Simulation summary

silicon (Si), (Ga_{Si}–Sn_{Si}) defect complex, charge 0, spin 1/2, about C3v symmetry, nucleus: Si with 4 Si at 2.35 to 2.36 Å, 7.74 Å from the atom with the most spin, mean of 3 alike by PBEsol on HSE06 geometries (remark: probably depends on the cell's size) => spin density integrated over the atom's Voronoi cell 0.011 electrons
β-silicon nitride, (B_{Si}–B_{Si}) defect complex, charge -1, spin 1/2, about Cs symmetry, nucleus: Si with 4 N at 1.73 to 1.81 Å, 1.81 Å from the atom with the most spin by r²SCAN on HSE06 geometries => spin density integrated over the atom's Voronoi cell 0.003 electrons
4H-silicon carbide (space group P6_3mc), Cu_{Si}, 4H polytype, charge -1, spin 1, on the hexagonal site of Si, about C3v symmetry, nucleus: C with 3 Si at 1.84 to 1.85 Å and 1 Cu at 2.02 Å, 2.02 Å from the atom with the most spin, mean of 3 alike by r²SCAN on HSE06 geometries (remark: not fully relaxed) => spin density integrated over the atom's Voronoi cell 0.307 electrons
m-hafnium oxide, F_{O}, charge 0, spin 1/2, on the O site with 3 Hf at a mean 2.08 Å, about C1 symmetry, nucleus: Hf with 6 O at 2.07 to 2.27 Å and 1 F at 2.21 Å, with the most spin by DD-PBE0 on HSE06 geometries => spin density integrated over the atom's Voronoi cell 0.278 electrons